transition-state theory on rev-vdW-DF2//r2SCAN+rVV10 (no better than guessing on published processes) predicts that the initial uptake of tetrakis(dimethylamido)hafnium after the inhibitor trichloro(propyl)silane (100 Pa; a layer with a one-molecule gap in each cell wherever it stays) on bare W(110) vs. amorphous Si3N4, NH2 and NH densities 4.3 and 4.3 nm⁻² (precursor at 10 Pa) (remark: this method missed its lab check on sticking probabilities; first steps on ideal surfaces, not a film's selectivity; one patch of a glass that a learned potential made; the slab has a lower form; this approach missed its lab check on selectivity; uptake on Si3N4 may be too low; uptake on W(110) is rough) has a log10 of the uptake rate on W(110) over that on Si3N4 (150 °C) of 21.1 and a log10 of the uptake rate on W(110) over that on Si3N4 (250 °C) of 19.1.